Simulation summary

rhombohedral indium gallium tin phosphide In6GaSnP6 [R3] (widely separated impurity pair) was studied in r2SCAN+SOC, where its pair interaction energy (negative = attractive) equals -0.380 eV. monoclinic BiSb11Te12 [Pm] (pair in the close arrangement) was studied in PET-MAD-S 1.6+D3(BJ) (machine-learned potential), where its pair interaction energy (negative = attractive) equals 0.010 eV. Within GGA-PBEsol, triclinic Ca4Ta4SO13 [P1] (pair in the close arrangement) is found to have a pair interaction energy (negative = attractive) of -0.504 eV. tetragonal lithium tin selenide LiSn7Se8 [I4/mmm] (widely separated impurity pair) was studied in GGA-PBEsol (remark: doubtful: the k-mesh, or the interpolation on it, may be too coarse), where its pair interaction energy (negative = attractive) equals 0.136 eV.